With RPBE//rev-vdW-DF2, we obtain for the reaction C2H4* → 2 CH2* on Si-terminated hexagonal MoSi2(10-11) (remark: a much lower path may exist) a forward activation barrier from the adsorbed reactant of 1.75 eV and an E<sub>a</sub>,app (from the gas-phase reactant) of 0.86 eV.

With rev-vdW-DF2, we obtain for the reaction Ru(cymene)(chd)* → Ru(cyclo[C(C(CH3)2)CHCHC(CH3)CHCH])(chd)* + H* on Ru(0001) precovered with 0.6 cymene per nm² (1.59 nm² cell, chd: 1,3-cyclohexadiene, cymene: p-cymene) (remark: this method missed its lab check on clean surfaces' barriers) a forward activation barrier from the adsorbed reactant of 0.26 eV and a transition-state energy relative to that on the clean surface, both referenced to the gas phase of 0.35 eV.

With r²SCAN+rVV10//rev-vdW-DF2, we obtain for the reaction CH3NC(CH3)(O)NCH3* → CH3NC(CH3)O* + CH3N* on Ir(111) (remark: the same calculation in rev-vdW-DF2 missed its lab check) a forward activation barrier from the adsorbed reactant of 0.34 eV.

Calculations on the reaction Al(acac)(CH3)* → Al(acac)* + CH3* on Al-terminated θ-CuAl2(001) precovered with 10.9 O per nm² (1.46 nm² cell, acac: acetylacetonate) with rev-vdW-DF2 (remark: this method missed its lab check on clean surfaces' barriers; the surface itself rearranges; the layer rearranges into a lower form than its reference; the layer has a lower arrangement that the search missed; the barrier may be too high, as the path starts above the reactants' lowest state; counts from the reactant's rearranged layer; the top may be too high, as its layer is in a higher form than the reactant's; may include a further rebuilding of the surface; the path may rise further; only an estimate, as no saddle converged) yield a forward activation barrier from the adsorbed reactant of 1.87 eV.

Calculations on the transfer of one oxygen atom from adsorbed MoO<sub>2</sub>N to the Mo/N-terminated β-Mo<sub>2</sub>N(001) surface to leave adsorbed MoON with RPBE//rev-vdW-DF2 yield a forward activation barrier from the adsorbed reactant of 1.27 eV.

Calculations on the reaction tmm* → CH2C(CH)CH2* + H* on Mo(111) (tmm: trimethylenemethane) with rev-vdW-DF2 (remark: this method missed its lab check) yield a forward activation barrier from the adsorbed reactant of 0.87 eV.

With optB88-vdW//rev-vdW-DF2, we obtain for the decomposition of surface-bound SiH<sub>3</sub>OCH(CH<sub>3</sub>)<sub>2</sub> to surface-bound CH<sub>3</sub>CH(CH<sub>3</sub>)O and SiH<sub>3</sub> on silicon-terminated C54-TiSi<sub>2</sub>(111) (remark: the same calculation in rev-vdW-DF2 missed its lab check; a lower path, on which other bonds change too, may exist; the barrier may be too low, as DFT didn't follow the whole path; DFT didn't follow the whole path) a forward activation barrier from the adsorbed reactant of 0.77 eV and an E<sub>a</sub>,app (from the gas-phase reactant) of 0.04 eV.

With r²SCAN+rVV10//rev-vdW-DF2, we obtain for the H dissociation step SiH<sub>2</sub>OC(CH<sub>3</sub>)(CHC(CH<sub>3</sub>)(O))(ad) → SiHOC(CH<sub>3</sub>)(CHC(CH<sub>3</sub>)(O))(ad) + H(ad) on the Si-terminated RhSi(011) slab (MnP-type bulk cell with b < a < c) (remark: the same calculation in rev-vdW-DF2 missed its lab check) a forward activation barrier from the adsorbed reactant of 0.22 eV.

Calculations on the fragmentation Ta(NH<sub>3</sub>)F(a) → TaF(a) + NH<sub>3</sub>(a) on (10-11)-oriented ε-TaN with nitrogen termination with optB88-vdW//rev-vdW-DF2 (remark: the same calculation in rev-vdW-DF2 missed its lab check; the barrier may be too low, as DFT didn't follow the whole path; the saddle is mainly another motion than the bond's breaking) yield a forward activation barrier from the adsorbed reactant of 0.35 eV.

With optB88-vdW//rev-vdW-DF2, we obtain for the reaction TaBr* → Ta* + Br* on Si-terminated TaSi2(10-12) (remark: the same calculation in rev-vdW-DF2 missed its lab check) a forward activation barrier from the adsorbed reactant of 1.43 eV.

With rev-vdW-DF2, we obtain for the decomposition of adsorbed Al(CH<sub>3</sub>CH(CH<sub>3</sub>)O)(C<sub>2</sub>H<sub>5</sub>) to adsorbed Al(C<sub>2</sub>H<sub>5</sub>) and CH<sub>3</sub>CH(CH<sub>3</sub>)O on aluminum-terminated Al<sub>3</sub>Ti(110) (remark: this method missed its lab check; the saddle has no imaginary mode on a rigid slab) a forward activation barrier from the adsorbed reactant of 0.51 eV.

With rev-vdW-DF2, we obtain for the reaction Al(N(CH3)2)* → Al* + N(CH3)2* on Al/Ir-terminated IrAl(110) (remark: this method missed its lab check) a forward activation barrier from the adsorbed reactant of 1.30 eV.